DFT results

- VCrP in P4/nmm: GGA-PBE theoretical Eg 0.00 eV
- YFe3Co2 in P6/mmm: GGA-PBE theoretical density 7.19 g/cc, energy relative to competing phases 10 meV/atom, cohesive energy Ec 4.92 eV per atom, total DOS at the Fermi energy 0.98 per eV per atom